At the a mean-field microkinetic model on optB88-vdW//rev-vdW-DF2 (worse than guessing on published processes) level, the Ir(C<sub>2</sub>H<sub>4</sub>)<sub>2</sub>(acac)/CH<sub>3</sub>CH<sub>2</sub>OH thermal ALD process for Ir on Ir(111) (doses: 10 Pa for 2 s then 100 Pa for 10 s, with 5 s purges, acac: acetylacetonate) (remark: this model missed its lab check; the model has no sink for the precursor's carbon, so any that stays limits growth; unlimited, CVD-like growth from an endless supply of gas, with solid C favoured) shows a net Ir growth per cycle at 300 °C of 0.25 atoms/nm² and a net Ir growth per cycle at 400 °C of 2.4 atoms/nm².